{"compound": "gas-phase ligand exchange via proton transfer MoF6 + (CH3)2NNH2 → Mo(CH3N(CH3)NH)F5 + HF", "method": "transition-state theory with Eckart tunneling on PBE0-D3(BJ)//ωB97X-D3(BJ)", "remark": "the same calculation in ωB97M-V missed its lab check on rates", "decadic logarithm of the reaction rate constant in cm³ per molecule per second at 100 °C in the high-pressure limit": -19.6, "decadic logarithm of the reaction rate constant in cm³ per molecule per second at 200 °C in the high-pressure limit": -18.8, "decadic logarithm of the reaction rate constant in cm³ per molecule per second at 300 °C in the high-pressure limit": -18.2, "decadic logarithm of the reaction rate constant in cm³ per molecule per second at 400 °C in the high-pressure limit": -17.7}
{"compound": "gas-phase formation of Ti(SiH3)Br3 and HBr from TiBr4 and SiH4 by silylation", "method": "transition-state theory with Eckart tunneling on ωB97M-V//ωB97X-D3(BJ)", "remark": "not checked against measurements", "decadic logarithm of the reaction rate constant in cm³ per molecule per second at 100 °C in the high-pressure limit": -39.1, "decadic logarithm of the reaction rate constant in cm³ per molecule per second at 200 °C in the high-pressure limit": -33.3, "decadic logarithm of the reaction rate constant in cm³ per molecule per second at 300 °C in the high-pressure limit": -29.5, "decadic logarithm of the reaction rate constant in cm³ per molecule per second at 400 °C in the high-pressure limit": -26.8}
{"compound": "gas-phase reaction HCl + cyclo[OSiH2OSiH2OSiH2OSiH2] → HOSiH2OSiH2OSiH2OSiH2Cl", "system": "second reactant: a molecular model of a siloxane ring of four Si; surface modeled: silica", "method": "transition-state theory with Eckart tunneling on PW6B95-D3(BJ)//ωB97X-D3(BJ)", "remark": "not checked against measurements; part of the path wasn't followed, so the barrier may be higher", "decadic logarithm of the reaction rate constant in cm³ per molecule per second at 100 °C in the high-pressure limit": -24.7, "decadic logarithm of the reaction rate constant in cm³ per molecule per second at 200 °C in the high-pressure limit": -22.3, "decadic logarithm of the reaction rate constant in cm³ per molecule per second at 300 °C in the high-pressure limit": -20.6, "decadic logarithm of the reaction rate constant in cm³ per molecule per second at 400 °C in the high-pressure limit": -19.5}
{"compound": "ligand-exchange pathway from WOCl4 + SiH2I2 to WOCl3I + SiH2ClI in the gas phase", "method": "transition-state theory with Eckart tunneling on r2SCAN-D4//ωB97X-D3(BJ)", "remark": "not checked against measurements", "decadic logarithm of the reaction rate constant in cm³ per molecule per second at 100 °C in the high-pressure limit": -27.2, "decadic logarithm of the reaction rate constant in cm³ per molecule per second at 200 °C in the high-pressure limit": -24.7, "decadic logarithm of the reaction rate constant in cm³ per molecule per second at 300 °C in the high-pressure limit": -23.1, "decadic logarithm of the reaction rate constant in cm³ per molecule per second at 400 °C in the high-pressure limit": -21.9}
{"compound": "gas-phase reaction RuO4 + SiCl(OSiH3)3 → RuO3(OSi(OSiH3)3)Cl", "system": "second reactant: a molecular model of a chloride; surface modeled: silica", "method": "transition-state theory with Eckart tunneling on PW6B95-D3(BJ)//ωB97X-D3(BJ)", "remark": "not checked against measurements", "decadic logarithm of the reaction rate constant in cm³ per molecule per second at 100 °C in the high-pressure limit": -33.3, "decadic logarithm of the reaction rate constant in cm³ per molecule per second at 200 °C in the high-pressure limit": -29.6, "decadic logarithm of the reaction rate constant in cm³ per molecule per second at 300 °C in the high-pressure limit": -27.2, "decadic logarithm of the reaction rate constant in cm³ per molecule per second at 400 °C in the high-pressure limit": -25.4}
{"compound": "gas-phase formation of Ti(SiH3)(CH3)Cl2 and SiH3Cl from Ti(CH3)Cl3 and Si2H6 by silylation", "method": "transition-state theory with Eckart tunneling on r2SCAN-D4//ωB97X-D3(BJ)", "remark": "not checked against measurements", "decadic logarithm of the reaction rate constant in cm³ per molecule per second at 100 °C in the high-pressure limit": -39.5, "decadic logarithm of the reaction rate constant in cm³ per molecule per second at 200 °C in the high-pressure limit": -34.3, "decadic logarithm of the reaction rate constant in cm³ per molecule per second at 300 °C in the high-pressure limit": -30.9, "decadic logarithm of the reaction rate constant in cm³ per molecule per second at 400 °C in the high-pressure limit": -28.5}
{"compound": "gas-phase ligand exchange via proton transfer MoCl5 + (CH3)3CNH2 → Mo((CH3)3CNH)Cl4 + HCl", "method": "transition-state theory with Eckart tunneling on PBE0-D3(BJ)//ωB97X-D3(BJ)", "remark": "the same calculation in ωB97M-V missed its lab check on rates", "decadic logarithm of the reaction rate constant in cm³ per molecule per second at 100 °C in the high-pressure limit": -17.0, "decadic logarithm of the reaction rate constant in cm³ per molecule per second at 200 °C in the high-pressure limit": -16.7, "decadic logarithm of the reaction rate constant in cm³ per molecule per second at 300 °C in the high-pressure limit": -16.5, "decadic logarithm of the reaction rate constant in cm³ per molecule per second at 400 °C in the high-pressure limit": -16.3}
{"compound": "gas-phase formation of W(SiHCl2)F5 and HF from WF6 and SiH2Cl2 by silylation", "method": "transition-state theory with Eckart tunneling on CCSD(T)//ωB97X-D3(BJ)", "remark": "not checked against measurements; its basis overbinds saddles with such heavy atoms, so the barrier is probably too low", "decadic logarithm of the reaction rate constant in cm³ per molecule per second at 100 °C in the high-pressure limit": -43.6, "decadic logarithm of the reaction rate constant in cm³ per molecule per second at 200 °C in the high-pressure limit": -37.4, "decadic logarithm of the reaction rate constant in cm³ per molecule per second at 300 °C in the high-pressure limit": -33.3, "decadic logarithm of the reaction rate constant in cm³ per molecule per second at 400 °C in the high-pressure limit": -30.4}
{"compound": "ligand-exchange pathway from SiHCl3 + SiH2Cl2 to SiCl4 + SiH3Cl in the gas phase", "method": "transition-state theory with Eckart tunneling on PBE0-D3(BJ)//ωB97X-D3(BJ)", "remark": "not checked against measurements", "decadic logarithm of the reaction rate constant in cm³ per molecule per second at 100 °C in the high-pressure limit": -38.9, "decadic logarithm of the reaction rate constant in cm³ per molecule per second at 200 °C in the high-pressure limit": -33.8, "decadic logarithm of the reaction rate constant in cm³ per molecule per second at 300 °C in the high-pressure limit": -30.4, "decadic logarithm of the reaction rate constant in cm³ per molecule per second at 400 °C in the high-pressure limit": -28.0}
{"compound": "gas-phase reaction Hf(CH3O)(MeCp)2(CH3) + SiH3NHSiH3 → Hf(N(SiH3)2)(MeCp)2(CH3) + CH3OH", "system": "second reactant: a molecular model of an imide bridge; surface modeled: silicon nitride", "method": "transition-state theory with Eckart tunneling on ωB97M-V//ωB97X-D3(BJ)", "remark": "not checked against measurements", "decadic logarithm of the reaction rate constant in cm³ per molecule per second at 100 °C in the high-pressure limit": -25.6, "decadic logarithm of the reaction rate constant in cm³ per molecule per second at 200 °C in the high-pressure limit": -23.9, "decadic logarithm of the reaction rate constant in cm³ per molecule per second at 300 °C in the high-pressure limit": -22.7, "decadic logarithm of the reaction rate constant in cm³ per molecule per second at 400 °C in the high-pressure limit": -21.9}
{"compound": "gas-phase reaction Si(CH3)3(OCH3) + SiF(OSiH3)3 → SiF(CH3)3 + Si(OCH3)(OSiH3)3", "system": "second reactant: a molecular model of a fluoride; surface modeled: silica", "method": "transition-state theory with Eckart tunneling on PBE0-D3(BJ)//ωB97X-D3(BJ)", "remark": "not checked against measurements", "decadic logarithm of the reaction rate constant in cm³ per molecule per second at 100 °C in the high-pressure limit": -31.1, "decadic logarithm of the reaction rate constant in cm³ per molecule per second at 200 °C in the high-pressure limit": -28.1, "decadic logarithm of the reaction rate constant in cm³ per molecule per second at 300 °C in the high-pressure limit": -26.2, "decadic logarithm of the reaction rate constant in cm³ per molecule per second at 400 °C in the high-pressure limit": -24.8}
{"compound": "ligand-exchange pathway from BCl3 + SiH4 to BHCl2 + SiH3Cl in the gas phase", "method": "transition-state theory with Eckart tunneling on ωB97M-V//ωB97X-D3(BJ)", "remark": "not checked against measurements", "decadic logarithm of the reaction rate constant in cm³ per molecule per second at 100 °C in the high-pressure limit": -27.0, "decadic logarithm of the reaction rate constant in cm³ per molecule per second at 200 °C in the high-pressure limit": -24.0, "decadic logarithm of the reaction rate constant in cm³ per molecule per second at 300 °C in the high-pressure limit": -22.0, "decadic logarithm of the reaction rate constant in cm³ per molecule per second at 400 °C in the high-pressure limit": -20.6}
{"compound": "gas-phase reaction HfCp2Cl2 + Si(OH)(NH2)3 → Hf(OSi(NH2)3)Cp2Cl + HCl", "system": "second reactant: a molecular model of a silanol on nitride; surface modeled: silicon nitride", "method": "transition-state theory with Eckart tunneling on PBE0-D3(BJ)//ωB97X-D3(BJ)", "remark": "not checked against measurements; overstated, as the saddle lies below the reactants", "decadic logarithm of the reaction rate constant in cm³ per molecule per second at 100 °C in the high-pressure limit": -15.8, "decadic logarithm of the reaction rate constant in cm³ per molecule per second at 200 °C in the high-pressure limit": -16.0, "decadic logarithm of the reaction rate constant in cm³ per molecule per second at 300 °C in the high-pressure limit": -16.1, "decadic logarithm of the reaction rate constant in cm³ per molecule per second at 400 °C in the high-pressure limit": -16.2}
{"compound": "gas-phase ligand exchange Ir(EtCp)(chd) + AlH3 → IrH(chd) + AlH2(EtCp)", "system": "chd: 1,3-cyclohexadiene", "method": "transition-state theory with Eckart tunneling on r2SCAN-D4//ωB97X-D3(BJ)", "remark": "not checked against measurements; in ωB97M-V at 300 °C it's limited by the products' separation, so only an upper bound", "decadic logarithm of the reaction rate constant in cm³ per molecule per second at 100 °C in the high-pressure limit": -26.6, "decadic logarithm of the reaction rate constant in cm³ per molecule per second at 200 °C in the high-pressure limit": -22.3, "decadic logarithm of the reaction rate constant in cm³ per molecule per second at 300 °C in the high-pressure limit": -19.5, "decadic logarithm of the reaction rate constant in cm³ per molecule per second at 400 °C in the high-pressure limit": -17.5}
{"compound": "gas-phase reaction WF6 + SiH3OH → W(OSiH3)F5 + HF", "system": "second reactant: a molecular model of a lone silanol, in its smallest model; surface modeled: silica", "method": "transition-state theory with Eckart tunneling on CCSD(T)//ωB97X-D3(BJ)", "remark": "not checked against measurements; its basis overbinds saddles with such heavy atoms, so the barrier is probably too low", "decadic logarithm of the reaction rate constant in cm³ per molecule per second at 100 °C in the high-pressure limit": -22.1, "decadic logarithm of the reaction rate constant in cm³ per molecule per second at 200 °C in the high-pressure limit": -20.5, "decadic logarithm of the reaction rate constant in cm³ per molecule per second at 300 °C in the high-pressure limit": -19.5, "decadic logarithm of the reaction rate constant in cm³ per molecule per second at 400 °C in the high-pressure limit": -18.7}
{"compound": "the gas-phase protolysis MoO2Br2 + HCl → MoO2BrCl + HBr", "method": "transition-state theory with Eckart tunneling on PBE0-D3(BJ)//ωB97X-D3(BJ)", "remark": "the same calculation in ωB97M-V missed its lab check on rates", "decadic logarithm of the reaction rate constant in cm³ per molecule per second at 100 °C in the high-pressure limit": -20.3, "decadic logarithm of the reaction rate constant in cm³ per molecule per second at 200 °C in the high-pressure limit": -18.8, "decadic logarithm of the reaction rate constant in cm³ per molecule per second at 300 °C in the high-pressure limit": -17.8, "decadic logarithm of the reaction rate constant in cm³ per molecule per second at 400 °C in the high-pressure limit": -17.0}